Calculated properties

Calculations on SnIn2BiSe4 (P2/m) with r2SCAN+rVV10 yield an ε_2 at 3 eV excluding the intraband (Drude) term of 15 and an ε_2 at 5 eV excluding the intraband (Drude) term of 4.5.